{"formula": "L10 CoPt", "case": "(110) facet, 7.5 Å thick", "xc": "PBEsol", "net moment [μB per atom]": 1.2}
{"formula": "O1-cobalt(IV) oxide", "sg": "P-3m1, #164", "case": "two-dimensional (2D) nanosheet, layer count 3", "xc": "LDA", "net moment [μB per atom]": 0.3}
{"formula": "CoPtNi", "case": "(001) surface slab, film thickness ca. 13 Å, {0001} surface in the underlying hexagonal setting", "xc": "PBEsol", "net moment [μB per atom]": 1.0}
{"formula": "FePtPd2Ni2", "sg": "C2, #5", "case": "(100) facet, 6.5 Å thick", "xc": "PBE", "net moment [μB per atom]": 0.9}
{"formula": "Rb2MnHgF6", "sg": "Fm-3m, #225", "xc": "PBEsol+U", "net moment [μB per atom]": 0.5}
{"formula": "trititanium pentaoxide (Ti3O5)", "sg": "Cmcm, #63", "xc": "r²SCAN", "net moment [μB per atom]": 0.2}
{"formula": "CrFeAs2", "sg": "Pmc21, #26", "case": "(010) facet, 6.0 Å thick", "xc": "PBEsol", "net moment [μB per atom]": 0.6}
{"formula": "CdNiCl4", "sg": "C2/m, #12", "xc": "HSEsol", "net moment [μB per atom]": 0.3}
{"formula": "tetragonal molybdenum(IV) oxide", "case": "(001) facet, 6.3 Å thick", "xc": "PBEsol", "remark": "doubtful: the cells may differ in a second way, such as a distortion that only some of them made, so their differences needn't come from the stated change", "net moment [μB per atom]": 0.0}
{"formula": "MnFePdSi", "case": "(110) surface slab, thickness ≈ 8 Å, Co substituted for the outermost Fe", "xc": "r²SCAN", "net moment [μB per atom]": 1.3}
{"formula": "VSnS4", "case": "two-dimensional (2D) nanosheet", "xc": "PBE", "net moment [μB per atom]": 0.1}
{"formula": "LaMnAs", "case": "(100) film, about 8 Å thick (on the ordered crystal's own axes)", "xc": "PBE+U", "net moment [μB per atom]": 0.5}
{"formula": "PrCoMnSi2", "sg": "I-4m2", "case": "(100) surface, 4.0 Å film", "xc": "PBEsol", "net moment [μB per atom]": 1.1}
{"formula": "fcc nickel", "xc": "LDA (VWN)", "net moment [μB per atom]": 0.6, "lab value": "saturation moment per atom = 0.606 μB (extrapolated to 0 K)"}
{"formula": "Nb2TiVSe8", "sg": "C2/m, #12", "xc": "r²SCAN", "net moment [μB per atom]": 0.2}
{"formula": "fcc cobalt metal", "xc": "r²SCAN", "net moment [μB per atom]": 1.8, "lab value": "saturation moment per atom = 1.7 μB (fcc, bulk phase value)"}